DFT results

Compound, Symmetry, Case, Functional, Result
Cu2CdSiSeS3, Cm, -, r2SCAN meta-GGA, bulk modulus 78 GPa
CrB-type ScGa, -, -, r2SCAN meta-GGA, formation energy -0.7 eV per atom
ScPdBe2, Fm-3m, (110) surface, r2SCAN meta-GGA, surface energy 1.7 J/m²
Ag3ScZrTe5, C2/m, -, r2SCAN+rVV10, density 6.99 g/cm³; cohesive energy 3.88 eV/atom
BaMnSbSe4, P4/nbm, -, r2SCAN meta-GGA, largest atomic moment 4.18 μB; magnetisation 0.00 T; lead of parallel spins over the best other order -41 meV per magnetic atom
InMo2N3, Cmcm, -, r2SCAN meta-GGA, formation energy -0.1 eV per atom
CuAuGeSe3, P-4, -, r2SCAN+rVV10, magnetic moment 0.0 μB per atom
V2WO6, P42/mnm, -, r2SCAN+U, formation energy -2.4 eV per atom
Si3As2S3, C2, -, r2SCAN+rVV10, formation energy -0.4 eV per atom
Ti2Co3RhIn2, P42/mcm, -, r2SCAN meta-GGA, density 8.67 g/cm³; energy above competing phases 4 meV/atom; cohesive energy 4.62 eV/atom; states at Fermi level 0.32 per eV per atom
Rb3Cd4P2F5, I4/mmm, -, r2SCAN meta-GGA, formation energy -1.8 eV per atom
RhVO4, Cmmm, -, r2SCAN meta-GGA, largest atomic moment 0.39 μB; magnetisation 0.04 T; size of the spin polarisation at Fermi level 55 %; lead of parallel spins over the best other order 6 meV per magnetic atom